Simulation summary

| Formula | Symmetry | Case | Functional | Remark | Result | expt. |
|---|---|---|---|---|---|---|
| NbIrCuAl | P-43m | - | r2SCAN | - | E_f -0.46 eV atom⁻¹ | - |
| intermetallic LuCo | R-3m | - | PBEsol+SOC | doubtful: it includes the strain energy of another functional's geometry | energy relative to the Cmcm phase 460.6 meV/atom | - |
| half-Heusler TiNiPb | - | - | SCAN+rVV10 | - | electron effective mass 0.82 m_e | - |
| intermetallic Fe5Hg | Cmmm | - | r2SCAN | - | bulk modulus 148 GPa | - |
| NbMoTe4 (niobium molybdenum telluride) | Amm2 | +1.6% [100] uniaxial strain | r2SCAN+rVV10 | - | average volume per atom 26.6 A^3/atom | - |
| Al1 Bi3 Cd3 Ga2 Te3 | Cm | ordering with Cm symmetry, 56% of pairs unlike | MS0 | doubtful: it includes the strain energy of another functional's geometry | E_f -0.20 eV atom⁻¹ | - |
| C2H4N2NiS4 | P2_1/c | - | N12 | doubtful: it includes the strain energy of another functional's geometry | E_f -0.13 eV atom⁻¹ | - |
| Ca2WInO6 (calcium tungsten indium oxide) | Fm-3m | pressurized to 8 GPa | LDA | doubtful: the average over energy may be far from the value at the Fermi level itself, and can even change the other way | D(E) averaged from about 0.2 eV below to about 0.2 eV above EF 0.696 states/eV per atom | - |
| HgZnSe2 | Cm | Cm order with 54% unlike pairs | Stillinger-Weber (force field) | - | arithmetic mean of the Voigt and Reuss shear moduli 22.82 GPa; Young's modulus (Voigt–Reuss–Hill average) 60.68 GPa; highest zone-center phonon frequency of the computed cell 315.1 cm⁻¹; energy relative to the Cm ordering with 58% unlike pairs 4.361 meV/atom; ν (Hill average) 0.330; aggregate compressional wave velocity VP 3.591 km/s | - |
| CaLaPd2Si4 (calcium lanthanum palladium silicide) | Amm2 | - | PET-OMat-S (machine-learned potential) | - | bulk modulus 94 GPa | - |
| A7 phosphorus | - | (0001)-plane biaxial strain: -3% | r2SCAN+rVV10 | - | R at 589 nm 56.76 %; index of refraction at 589 nm 4.435; k at 589 nm 3.389; index of refraction at 193 nm 1.442; k at 193 nm 3.272 | unstrained P (white (yellow), I-43m): refractive index 2.144 |
| ZrNbMo2Cr4C4 | I4mm | at 7.5 GPa | r2SCAN | - | theoretical bandgap 0.00 eV | - |
| C1 F1 N1 | I4mm | pressurized to 4 GPa | r2SCAN+D3(BJ) | - | average volume per atom 12.8 A^3/atom | - |
| magnesium metavanadate | P-31m | - | evGW0@PBEsol | - | theoretical min. direct gap 3.485 eV | - |
| intermetallic MnAu2Ag6 | P-1 | - | vdW-DF-cx | - | D(E) averaged from about 0.2 eV below to about 0.2 eV above EF 0.354 states/eV per atom; spin polarisation of the electronic states near the Fermi level -20.82 %; maximum spin magnetic moment on a single atom 3.941 μ_B | - |
| Y2Cu2S5 (yttrium copper sulfide) | P4_2/m | - | PET-OMat-S (machine-learned potential) | - | E_f -1.12 eV atom⁻¹ | - |
| Mg3Cd2ZnTe6 | P-4m2 | - | GLLB-SC | - | electron effective mass 0.16 m_e | - |
| C14H14Cl2ZnN2O | P-1 | - | rVV10 | doubtful | electron effective mass 5.94 m_e | - |
| Pt3 S4 Se4 Sn1 | P3m1 | pressurized to 2 GPa | SCAN+rVV10 | - | D(E) averaged from about 0.4 eV below to about 0.4 eV above EF 0.107 states/eV per atom | - |
| Nb2Se (niobium selenide) | P4/nmm | - | rev-vdW-DF2 | - | D(E) averaged from about 0.2 eV below to about 0.2 eV above EF 0.657 states/eV per atom | - |
| AgIn3 | Pmmn | - | PBEsol | - | average volume per atom 22.9 A^3/atom | - |
| Na1 O4 Sb1 Tl2 | I-4 | - | PBEsol | doubtful | electron effective mass 0.72 m_e | - |
| ordered Ba0.5Sr0.5RuO3 | P6_3/mmc | pressurized to 6 GPa | r2SCAN | - | volume change -3.821 % | - |
| YGaN2 | R-3m | - | HSE06 | - | theoretical min. direct gap 3.172 eV; directionally averaged hole effective mass (harmonic mean) 0.734 m_e | - |
| PbSnZn2Te4 | C2/m | on the lattice of CdSnZn2Te4 | MS-PBEl | - | D(E) averaged from about 0.2 eV below to about 0.2 eV above EF 0.287 states/eV per atom | - |
| Sc4Se3Te3 | R-3m | -0.75% biaxial strain in the (0001) plane | r2SCAN+D3(BJ) | - | theoretical bandgap 0.49 eV | - |
| intermetallic MnCo3Pt2Ni2 | P-4m2 | pressurized to 16 GPa | HSE06 | - | theoretical bandgap 0.00 eV | - |
| Al3 As3 In1 N1 | P3m1 | - | MS-B86bl | - | average volume per atom 21.3 A^3/atom | - |
| Hf2TiCrN4 (hafnium titanium chromium nitride) | Pmm2 | (100)-plane biaxial strain: +1.6% | PBEsol | - | D(E) averaged from about 0.2 eV below to about 0.2 eV above EF 0.388 states/eV per atom; spin polarisation of the electronic states near the Fermi level -1.79 %; maximum spin magnetic moment on a single atom 2.191 μ_B; E_strain 8.292 meV/atom; average of the two in-plane principal stresses (tension taken as positive) 8.395 GPa | - |
| intermetallic CrRh2 | I4/mmm | - | MACE-MPA-0 (machine-learned potential) | without LO-TO splitting | maximum zone-center phonon frequency (no LO-TO splitting) 243 cm⁻¹ | - |
| Ge2 S1 Se2 Sn1 | P3m1 | - | PET-MAD-S 1.6 (machine-learned potential) | doubtful: it relaxed to a cell whose proportions differ from the given one's by over 8% | average volume per atom 24.6 A^3/atom | - |
| intermetallic W5Rh | P4/mmm | - | r2SCAN | doubtful | isotropic aggregate VS 2.377 km/s; Debye temperature ΘD from the average sound velocity 318.1 K | - |